amorphous In-Ga oxide (In:Ga = 1:5), Ga atom (bonded to 4 O; 3.15 Å from the defect) at an O vacancy (charge +2; the missing O was bonded to 2 In and 2 Ga; nearest metals Ga at 2.0 Å, In at 2.4 Å, In at 3.0 Å, Ga at 3.1 Å and In at 3.3 Å) by LAK on r²SCAN geometries (remark: such values missed their lab check; a learned potential made the glass; includes a lasting rearrangement of the glass; the sign means little, as η is near 1) -> C_Q(⁷¹Ga) 8.0 MHz
amorphous In-Ga-Zn oxide (In:Ga:Zn = 1:3:6), In atom (bonded to 6 O; to 5 O without the defect; 3.90 Å from the defect) at an O vacancy holding one H (charge +1; as H on metal; the missing O was bonded to 1 Ga and 3 Zn; nearest metals Zn at 1.7 Å, Zn at 1.9 Å, Zn at 2.2 Å, Ga at 2.9 Å and Zn at 2.9 Å) by DFT (r2SCAN) (remark: not checked against measurements; a learned potential made the glass; without the cell's charged background, about 0.2 eV higher per unit of positive charge; with the core hole its sign may differ) -> initial-state chemical shift of the In 1s binding energy from its mean in the defect-free film -0.41 eV, initial-state ΔBE(In 1s) vs. the same atom without the defect -0.11 eV
B2 AuMg (Pm-3m) by TASK (remark: not checked against measurements) -> resistivity–mean free path product, constant-λ approximation 8.78 ×10⁻¹⁶ Ω m²
gas-phase dissociative ionization e⁻ + Nb(NtBu)Br3 → Nb(NtBu)Br2 + Br⁺ + 2 e⁻ by ωB97M-V//ωB97X-D3(BJ) (remark: not checked against measurements) -> thermodynamic threshold energy at 0 K 15.47 eV
dissociation of adsorbed CH₃C(O)₂CHC(CH₂)O into adsorbed CH₃C(O)₂CHC(CH)O and H on Mo(110) by optB88-vdW//rev-vdW-DF2 (remark: not checked against measurements) -> reaction energy at infinite separation of the adsorbed species -0.18 eV
cubic yttrium sesquioxide, N_O defect, charge +2, spin 1/2, about C1 symmetry, nucleus: Y with 5 O at 2.20 to 2.27 Å and 1 N at 2.30 Å, 2.3 Å from the atom with the most spin by PBEsol on HSE06 geometries (remark: the isotropic part lacks core polarization) -> ⁸⁹Y Fermi contact coupling a_iso 4.61 MHz, anisotropic ⁸⁹Y hyperfine parameter b (A∥ = a + 2b) 0.29 MHz
GaAs(001)-β2(2×4), clean, reaction AsH3(g) → AsH2* + H* (dissociative adsorption) at the two atoms of one dimer (bare As and bare As), for a top dimer in a 2.55 nm² periodic cell by r²SCAN+rVV10 (remark: this method missed its lab check on barriers; a higher saddle may lie on the way; the adsorbed state is at another site) -> activation energy from the adsorbed state 2.34 eV
OH-terminated amorphous SiO₂ (4.1 OH nm⁻²), reaction O-H* + AsH3 → O-AsH2* + H2, A = 1.45 nm², P = 10 Pa by transition-state theory on HSE06-D3(BJ)//r²SCAN+rVV10 (remark: r2SCAN+rVV10 missed its lab check on sticking probabilities; one patch of a glass that a learned potential made; the slab has a lower form; with estimated vibrations) -> Arrhenius activation energy for reaction from the adsorbed state (250 °C) 2.79 eV, log10 of the rate constant from the adsorbed state in s⁻¹ at 250 °C -14.9, common logarithm of the rate coefficient for the reverse process (per second) at 250 °C -6.0, decadic logarithm of the reaction probability per incident molecule at 250 °C -25.5